Calculated properties

## the gas-phase dissociative electron attachment e⁻ + SiH3(CF3) → SiH2(CF3)⁻ + H
PBE0-D3(BJ)//ωB97X-D3(BJ) results
remark: not checked against measurements
minimum energy thermochemically required for the reaction at 0 K: 1.66 eV

## gas-phase dissociative electron attachment e⁻ + tBuCHO → CH3C(CH2)(CH3)CHO⁻ (rearranged) + H, parent molecule: 2,2-dimethylpropanal
r2SCAN-D4//ωB97X-D3(BJ) results
remark: not checked against measurements
minimum energy thermochemically required for the reaction at 0 K: 3.06 eV

## gas-phase dissociative electron attachment e⁻ + W(CO)4(CNMe) → W(CO)4 + CNMe⁻ (as loosely held pieces), CNMe: methyl isocyanide
PBE0-D3(BJ)//ωB97X-D3(BJ) results
remark: not checked against measurements
minimum energy thermochemically required for the reaction at 0 K: 2.56 eV

## gas-phase dissociative ionization e⁻ + n-C3F7OCH3 → C2F5⁺ + CH3OCF2 + 2 e⁻, parent molecule: heptafluoropropyl methyl ether
ωB97M-V//ωB97X-D3(BJ) results
minimum energy thermochemically required for the reaction at 0 K: 13.12 eV

## gas-phase dissociative electron attachment e⁻ + ZrCp(NH2)3 → ZrCp(NH2)2 + NH2⁻
PBE0-D3(BJ)//ωB97X-D3(BJ) results
remark: not checked against measurements
minimum energy thermochemically required for the reaction at 0 K: 3.35 eV

## dissociative electron attachment to gas-phase SnH2F yielding SnHF⁻ + H
CCSD(T)//ωB97X-D3(BJ) results
remark: not checked against measurements
minimum energy thermochemically required for the reaction at 0 K: 0.36 eV

## dissociation of an isolated TeCl(NCO) molecule into Te(NCO) and Cl⁻ upon capture of a free electron
CCSD(T)//ωB97X-D3(BJ) results
remark: not checked against measurements
minimum energy thermochemically required for the reaction at 0 K: -0.99 eV

## the gas-phase ion-pair formation e⁻ + Pt(CO) → Pt⁻ + CO⁺ + e⁻
r2SCAN-D4//ωB97X-D3(BJ) results
remark: not checked against measurements; includes a large, rough spin-orbit shift
minimum energy thermochemically required for the reaction at 0 K: 15.09 eV

## Ga(NH2)⁺ + F + 2e⁻ channel in electron ionization of gaseous GaF(NH2)
ωB97M-V//ωB97X-D3(BJ) results
remark: not checked against measurements
minimum energy thermochemically required for the reaction at 0 K: 11.93 eV

## appearance of Cl⁺ from gaseous HfFCl2 under electron impact (co-products: HfFCl + 2 e⁻)
ωB97M-V//ωB97X-D3(BJ) results
remark: not checked against measurements
minimum energy thermochemically required for the reaction at 0 K: 18.08 eV

## gas-phase dissociative electron attachment e⁻ + SbCl2(NHMe) → SbCl2 + NHMe⁻
r2SCAN-D4//ωB97X-D3(BJ) results
remark: not checked against measurements
minimum energy thermochemically required for the reaction at 0 K: 2.18 eV

## MoO2I⁺ + I + 2e⁻ channel in electron ionization of gaseous MoO2I2
CCSD(T)//ωB97X-D3(BJ) results
remark: not checked against measurements; some of this molecule's thresholds have a large triples correction
minimum energy thermochemically required for the reaction at 0 K: 11.78 eV

## gas-phase dissociative ionization e⁻ + ZnH(SMe) → Zn(SMe)⁺ + H + 2 e⁻
CCSD(T)//ωB97X-D3(BJ) results
remark: not checked against measurements
minimum energy thermochemically required for the reaction at 0 K: 11.10 eV

## dissociation of an isolated CHFClI molecule into CFClI and H⁻ upon capture of a free electron
r2SCAN-D4//ωB97X-D3(BJ) results
remark: not checked against measurements
minimum energy thermochemically required for the reaction at 0 K: 3.13 eV

## ion-pair production in the gas phase (e + MoF2(OH) → MoF2⁺ + OH⁻ + e)
ωB97M-V//ωB97X-D3(BJ) results
remark: not checked against measurements
minimum energy thermochemically required for the reaction at 0 K: 11.39 eV

## gas-phase dissociative electron attachment e⁻ + MgCl(SMe) → Mg(SMe)⁻ + Cl
B2GP-PLYP-D3(BJ)//ωB97X-D3(BJ) results
remark: not checked against measurements
minimum energy thermochemically required for the reaction at 0 K: 3.39 eV